Computed values

- 2H-WS2 (P63/mmc) with Nb on 2% of the W sites (3.7×10²⁰ cm⁻³), bulk layered crystal, periodic array of neutral dopants, at the undoped r2SCAN+rVV10 lattice, no spin-orbit coupling: LAK on r2SCAN+rVV10 geometries (remark: not checked against measurements) VBM shift upon doping, with host-core alignment 0.047 eV, Bloch spectral weight of the VB edge 98 %, proportion of the VBM wavefunction residing on Nb 2.3 %, dopant-induced CB edge shift (host-core reference) 0.019 eV, unfolded weight at the conduction band edge Ec 99 %, Nb-projected weight of the conduction-band edge 0.5 %
- Si–N bond cleavage in Si(NH₂)₃-NH₂ (a silicon nitride cluster model) by OH⁻ with N(CH₃)₄⁺ in aqueous solution, microsolvated by 3 additional H2O, c(preassociated etchant) = 1 mol/L, associative path: PBE0-D3(BJ)/SMD//B3LYP-D4 (remark: this method missed its lab check) complexation free energy at 25 °C (reactant complex minus separated reactants) 19.8 kJ/mol, relative Gibbs energy of TS1 (Si-O formation, 25 °C, separated reactants taken as zero) 68.1 kJ/mol, free energy of intermediate 1 (adduct) at 25 °C with respect to the separated reactants 42.5 kJ/mol, free energy of intermediate 2 (an adduct) with respect to the isolated reactants at 25 °C 17.5 kJ/mol, Gibbs free energy of TS3 (Si-N bond cleavage) relative to the separated reactants at 25 °C 18.4 kJ/mol, relative free energy of the product complex (PC) at 25 °C, with the sum of the isolated reactants set to zero -39.6 kJ/mol
- pristine Mo(110), reaction C4H9S* → C4H8 + SH* at a full inhibitor layer of butanethiol (bound by BuSH → C4H9S* + ½ H2; 5.9 per nm²), cell footprint 1.54 nm²: r2SCAN+rVV10 (remark: this method missed its lab check on layers' densities and losses; a higher saddle may lie on the way) activation barrier 1.76 eV, largest step barrier relative to a minimum on the path 1.97 eV
- NH₂/NH-terminated amorphous Si₃N₄ (4.3 NH₂/nm², 4.3 NH/nm²), reaction N-H* + HfCl4 → N-HfCl3* + HCl at a full inhibitor layer of trichloro(propyl)silane (bound by Si(nPr)Cl3 + H* → SiC3H7Cl2* + HCl; 2.6 per nm²), less one molecule per cell,, A = 1.16 nm², P = 10 Pa: transition-state theory on optB88-vdW//r2SCAN+rVV10 (remark: not checked against measurements; an unconfirmed saddle; its edge-sharing tetrahedra may be unusually reactive; one patch of a glass that a learned potential made; the slab has a lower form; with estimated vibrations) log10(r_net / s⁻¹) per site at 150 °C, competing reactions neglected -12.8, log10(r_net / s⁻¹) per site at 250 °C, competing reactions neglected -10.7, log10(r_net / s⁻¹) per site at 350 °C, competing reactions neglected -9.3
- CaSi2 (space group R-3m), off-center O on Si's site, the 6c Si site whose nearest neighbor is Si at 2.43 Å: PBEsol + defect scattering theory (remark: not checked against measurements) average residual resistivity per at.% over crystal directions, dilute limit 38.1 μΩ cm per at.%
- Co1 Si2 (space group Fm3̄m, no. 225), cubic fluorite phase, [110] tensile loading, zero lateral and shear stresses: r²SCAN (remark: past the first instability in r2SCAN) transverse strain along [001] at 15% tensile strain -4.8 %, transverse strain along [001] at 16.2% tensile strain -4.7 %, transverse strain along [001] at 16.9% tensile strain -3.3 %, transverse strain along [001] at 17.2% tensile strain -2.8 %, transverse strain along [001] at 17.5% tensile strain 3.6 %
- a-InZnO (In:Zn = 1:1), In atom (bonded to 6 O; 3.67 Å from the defect) at interstitial H (charge -1; as H on metal; nearest metals Zn at 1.7 Å, In at 1.8 Å, Zn at 2.5 Å, In at 2.8 Å and Zn at 3.3 Å): LAK on r2SCAN geometries (remark: such values missed their lab check, which had only other elements; a learned potential made the glass; usually not the lowest form at this charge) ¹¹⁵In quadrupolar coupling constant C_Q -241 MHz
- amorphous InGaZnO4 of low density (5.53 g/cm³), O atom (of a hydroxyl; neighbours In at 2.06 Å (which has 5 O), In at 2.10 Å (6 O); H at 0.988 Å; 0.99 Å from the defect) at interstitial H (charge +1; as a hydroxyl; nearest metals In at 2.6 Å, In at 2.6 Å, Ga at 2.8 Å, Zn at 3.1 Å and In at 3.1 Å): LAK ΔSCF on r2SCAN geometries (remark: a learned potential made the glass; includes a lasting rearrangement of the glass; without the cell's charged background, about 0.2 eV higher per unit of positive charge) O 1s core-level shift (CLS) from the mean O binding energy in the pristine film 1.28 eV
- gaseous PF2Br, name: bromodifluorophosphine: PBE0-D3(BJ)//ωB97X-D3(BJ) (remark: not checked against measurements) ionization energy (adiabatic) 10.24 eV, adiabatic electron affinity 0.96 eV, negative-ion vertical detachment energy 3.54 eV
- wurtzite GaN, Si interstitial: r2SCAN with HSE06 band edges (remark: a further charge may be stable; a lower state may be missing) highest stable charge q 4 e, lowest value of q among the stable charge states 0.00 e
- orthorhombic HfO2(100) on amorphous Al2O3, O atom (bonded to 2 Al at 1.67 to 1.68 Å with an angle of 159°; 2.4 Å into the amorphous Al2O3 from the interface) in a stack: PBEsol ΔSCF on HSE06 geometries (remark: atoms' shifts narrowly missed their lab check; one small model of the interface; the band offset between the layers probably has the wrong sign) O 1s CLS (ref. mean BE inside o-HfO₂) -0.42 eV, initial-state part of the O 1s shift (relative to the mean line inside the orthorhombic HfO2) -1.38 eV, final-state (screening) part of the O 1s shift (relative to the mean line inside the orthorhombic HfO2) 0.96 eV
- pristine Ru(0001), reaction RuO4 → RuO4* (between the inhibitors) at a full inhibitor layer of butylphosphonic acid (bound by BuPO3H2 → PC4H10O3* + ½ H2; 5.7 per nm²), less one molecule per cell,, cell footprint 1.57 nm²: optB88-vdW//r2SCAN+rVV10 (remark: not checked against measurements; other bonds change too; the reference layer relaxed to a lower form; the top may be a constrained point on the way into the layer) ETS − E(separated reactants) -1.22 eV